Simulation summary

- CoSrP2O7 (space group P2_1/c, No. 14): r²SCAN+U rigidity modulus 40 GPa, Young's modulus 102 GPa
- strontium magnesium tantalate (space group P-3m1, No. 164): r2SCAN formation energy per atom -3.3 eV per atom